1. hexagonal Ti₂RuAl₃ (space group P6₃/mmc), V_{Al}⁰ defect, supercell size: 36 atoms, reference: pure elements: rev-vdW-DF2 (remark: doubtful: it includes the strain energy of another functional's geometry) defect formation enthalpy ΔHf 2.14 eV
2. ZrVTe₄, Vac_{Te}⁰ defect (next to 1 V and 2 Zr) in a sheet, 36 atoms/cell: HSE06 (remark: doubtful) net spin magnetic moment per cell 10.22 μB
3. orthorhombic ScGe₂ (space group Cmcm), (100) facet, 3.9-Å-thick slab: BEEF-vdW near-Fermi-level density of states (DOS, window half-width ≈ 0.2 eV) 0.920 states/eV per atom
4. tetragonal Be₇FeCu₈ (space group I4/mmm), near configuration: SOGGA (remark: doubtful) pair binding energy (negative = bound) -0.398 eV
5. trigonal Rb₃ErP₂O₈ (space group P3̄m1): PBEsol lattice parameter a 5.685 Å, unit-cell edge length c 7.987 Å
6. delafossite CuGaO₂, Re_{Ga} defect, with 25% rhenium: r2SCAN lattice parameter a 3.043 Å, unit-cell edge length c 17.07 Å, ⟨dNN⟩ (dopant site, 6-fold coordination) 2.065 Å, change in cell volume per atom 4.851 %
7. CaPdAgZn (space group R3m), (11-20) surface, 4.4 Å film: r2SCAN surface formation energy 0.94 J m-2
8. tetragonal CoNi₂Ga₃ (space group P4/mmm), (110) facet, 8.0-Å-thick slab: HSE06 vacuum work function 4.73 eV